Calculated properties

## Ca2N2Se in C2/c, monoclinic
DFT (PBEsol) results
v_t (polycrystal): 2.204 km s⁻¹
Debye temperature (elastic): 280.4 K

## Li2Ga in Cmcm, orthorhombic, +1% uniaxial strain parallel to [010]
PET-MAD-S 1.6 (machine-learned potential) results
E(ε) − E(0): 0.187 meV atom⁻¹
uniaxial stress (tension positive): 0.361 GPa

## Mg2Sn2P3As in C2, +1.5% biaxial strain in the (001) plane
mBJ results
calculated direct band gap: 1.788 eV

## Ca2PtNiN in P4/mmm, tetragonal
DFT-LDA results
calculated VBM–CBM gap: 0.00 eV

## TaPt8 in I4/mmm, tetragonal, +1.6% uniaxial strain parallel to [100]
r2SCAN+D3(BJ)-ATM results
density of states N(E) averaged over approximately E_F ± 0.2 eV: 0.815 states/eV per atom
E(ε) − E(0): 2.525 meV atom⁻¹
uniaxial stress (tension positive): 3.200 GPa

## Li3BrICl in Cc, monoclinic
HSE06 hybrid DFT results
calculated VBM–CBM gap: 5.51 eV

## LiIBr2 in P6_3/mmc, hexagonal, -2% uniaxial strain parallel to [1-100]
MACE-MPA-0 (machine-learned potential) results
V/N: 30.7 Å^3/atom

## LiScNiSi in F-43m, cubic
DD-RSH-CAM results
calculated direct band gap: 1.110 eV

## magnesium orthogermanate in Imma, orthorhombic, -1% uniaxial strain parallel to [001]
r2SCAN meta-GGA results
E(ε) − E(0): 0.619 meV atom⁻¹
uniaxial stress (tension positive): -1.946 GPa

## Sr2As2O2S3 in C2/m, monoclinic
HSE06 hybrid DFT results
mass density: 4.103 g cm⁻³
mean nearest-neighbour distance: 2.187 angstrom
cell length a: 12.91 angstrom
b-axis length: 3.770 angstrom
lattice parameter c: 9.386 angstrom
β (conventional cell): 126.6 degrees

## In3AlN3Sb in P3m1, trigonal, constrained to the In3AlN3As lattice
rMS-RPBEl results
calculated VBM–CBM gap: 0.00 eV

## AuIn2 in Fm-3m, cubic
DFT-LDA results
density of states N(E) averaged over approximately E_F ± 0.4 eV: 0.322 states/eV per atom